HSE06 run on SrLu2HfO6 (No. 148), -1% biaxial strain in the (0001) plane finished: electron effective mass = 0.44 mₑ
r2SCAN+D3(BJ) run on HfSn2S6 (No. 12) finished: electron effective mass = 0.77 mₑ
r2SCAN run on Fr9SbP2 (No. 71) finished: electron effective mass = 0.11 mₑ
LMBJ run on Li2CdSiSe3Te (No. 8) finished: electron effective mass = 0.26 mₑ
LDA run on PbCdSe2 (No. 156) finished: electron effective mass = 0.20 mₑ
r2SCAN+rVV10 run on BaZrN2 (No. 129), -1.5% uniaxial strain along [001] (remark: doubtful) finished: electron effective mass = 0.31 mₑ
PBEsol run on SnAs2O7 (No. 176) finished: electron effective mass = 0.45 mₑ
MGGAC run on C10H12O8 (No. 2) (remark: doubtful) finished: electron effective mass = 5.83 mₑ